Simulation summary

| formula | space group | case | theory | remark | result | measured |
|---|---|---|---|---|---|---|
| Sr₂Sc₂O₅ | C2/m | - | SevenNet-0 (machine-learned potential) | - | incompressibility 77 GPa | - |
| Ru5Cu3 | P-6m2 | - | HSEsol | - | computed bandgap 0.00 eV | - |
| Ag₂CdGeTe₂Se₂ | C2 | (100) plane strained biaxially by +0.75% | DFT-LDA | - | elastic strain energy 0.375 meV/atom; mean in-plane stress σ_∥ (positive = tensile) 0.277 GPa | - |
| Sc₂SiS | R-3m | - | GGA-PBEsol | - | cell volume per atom 18.4 Å³/atom | - |
| Na2SnZrSe3S | Pm | - | SevenNet-l3i5 (machine-learned potential) | - | cell volume per atom 25.2 Å³/atom | - |
| PtAlSi | F-43m | - | SG4 | without LO-TO splitting | highest Γ-point phonon frequency 303 cm^-1 | - |
| CoSi | Pnma | - | r²SCAN | - | unit-cell parameter a 5.250 Å; unit-cell edge length b 2.892 Å; lattice parameter c 5.981 Å; calculated density 6.366 g/cc; ⟨d_NN⟩ 2.265 Å; min. Co–1NN distance 2.265 Å | CoSi (FeSi type, P213): density 6.506 g/cm³ |
| Ca2In3GaTe8 | Pm | - | HSE | without LO-TO splitting | highest Γ-point phonon frequency 220 cm^-1 | - |